First-principles data

According to SOGGA, CaSF [C2/m, No. 12] has a ΔE_f of -2.6 eV atom⁻¹. According to PBEsol, CaScLiS3 [C2/m, No. 12] has a ΔE_f of -1.9 eV atom⁻¹.